Task: estimate the r²SCAN result for Zn3PbHg2S6 (P1, triclinic) (lattice parameters set to Zn3CdHg2S6 values).
Answer: calculated band gap E_g 1.20 eV